Simulation summary

compound  space group  system  method  result
α-Si3N4  P31c  -1.5% biaxial strain in the (11-20) plane  PET-OMat-S (machine-learned potential)  strain-induced change in total energy 6.848 meV atom⁻¹; average in-plane stress (σ_xx + σ_yy)/2 (tensile > 0) -6.947 GPa
Hf2TiGeSi4  Pm  +2.4% uniaxial strain along [010]  PET-OMat-S (machine-learned potential)  strain-induced change in total energy 3.337 meV atom⁻¹; uniaxial stress (+ tensile, − compressive) 2.617 GPa